Ru_5 cluster on the hydroxylated (-111) surface of monoclinic HfO2 with 2.3 nm⁻² terminal OH and 2.3 nm⁻² bridging OH, most favorable lying-down configuration
functional: r²SCAN+rVV10
remark: the flat form isn't level
closest Ru···Ru contact within the cluster: 2.27 Å
shortest distance to a surface O atom: 2.06 Å
Bader net charge on the supported cluster (positive = electron-deficient): 0.28 e
total Hirshfeld spin moment of the cluster: 1.9 μB
adhesion energy from a single-point free-cluster reference at the supported geometry (positive if bound): 5.74 eV